According to vdW-DF2, the (100) surface plane of CdK2GeO4 (space group I-4) (8.8 Å thick) (remark: doubtful: it includes the strain energy of another functional's geometry) has a surface energy of 0.62 J/m².